Computed values

Formula, Space group, System, Method, Remark, ²⁹Si isotropic hf coupling (A_xx + A_yy + A_zz)/3 [MHz], Anisotropic HF interaction constant b for ²⁹Si (defined by A∥ = a + 2b) [MHz]
4H-SiC, -, "germanium-vacancy pair (GeSi–VC), 4H polytype, charge +1, spin 1/2, on the hexagonal site of Si and the quasi-cubic site of C, about Cs symmetry, nucleus: Si with 4 C at 1.87 to 1.88 Å, 3.07 Å from the atom with the most spin", r²SCAN on HSE06 geometries, the isotropic part lacks core polarization, -15.3, -1.37
diamond cubic Si, Fd-3m, "Cr on Si's site, charge -1, spin 3/2, about C3v symmetry, nucleus: Si with 3 Si at 2.32 to 2.36 Å and 1 Cr at 2.43 Å, 2.43 Å from the atom with the most spin, mean of 3 alike", PBEsol on HSE06 geometries, the isotropic part lacks core polarization, 40.1, 2.96
alpha-quartz SiO2, P3_221, "carbon-gallium pair (CSi–GaSi), charge 0, spin 1/2, about C1 symmetry, nucleus: Si with 4 O at 1.61 to 1.62 Å, 3.52 Å from the atom with the most spin", DFT-HSE06, the isotropic part lacks core polarization, 1.72, -0.42
zinc blende Si0.5Ge0.5, F-43m, "vacancy-hydrogen pair (Vac_{Si}–H_{i}), an ordered alloy, charge -2, spin 1/2, about Cs symmetry, nucleus: Si with 4 Ge at 2.41 to 2.47 Å, 2.47 Å from the atom with the most spin, mean of 2 alike", DFT-HSE06, the isotropic part lacks core polarization, -55.2, -7.13
beta-Si3N4, P6_3/m, "titanium-hydrogen pair (Ti_{Si}–H_{i}), charge -2, spin 1/2, about Cs symmetry, nucleus: Si with 4 N at 1.69 to 1.76 Å, 3.28 Å from the atom with the most spin, mean of 2 alike", PBEsol on HSE06 geometries, the isotropic part lacks core polarization, -42.3, -1.06
wurtzite AlN, -, "silicon dopant on a nitrogen site (SiN), charge +1, spin 1, about Cs symmetry, nucleus: Si with 4 Al at 2.26 to 2.41 Å, part of the defect and with the most spin", DFT-HSE06, the isotropic part lacks core polarization, -15.1, 37.3
Si2N2O, Cmc21, "N on O's site, charge 0, spin 1/2, about Cs symmetry, nucleus: Si with 4 N at 1.70 to 1.72 Å, 1.7 Å from the atom with the most spin, mean of 2 alike", r²SCAN on HSE06 geometries, the isotropic part lacks core polarization, 33.7, -0.78